Crystal; Space group; System; Method; Remark; Result
rutile GeO2; P42/mnm; interstitial Mn; DD-RSH-CAM; "a lower state may be missing; less sure for a partly filled d or f shell; the host's gap may be too wide; this method missed its lab check"; "transition level above valence band (+3/+2) 2.87 eV; transition level below conduction band (+3/+2) 2.32 eV; transition level above valence band (+2/+1) 4.46 eV; transition level below conduction band (+2/+1) 0.73 eV"
monoclinic gallium oxide; -; complex formed by a Ca dopant on a Ga site and an Al dopant on a Ga site, charge +1, spin 1, on the Ga site with 6 O at a mean 2.00 Å and the Ga site with 6 O at a mean 2.00 Å, about C1 symmetry, nucleus: Ca with 6 O at 2.12 to 2.31 Å, part of the defect, 2.31 Å from the atom with the most spin; HSE06 hybrid DFT; the isotropic part lacks core polarization; "isotropic ⁴³Ca hyperfine coupling a 2.61 MHz; axial ⁴³Ca hyperfine coupling b (A∥ = a + 2b) -0.22 MHz"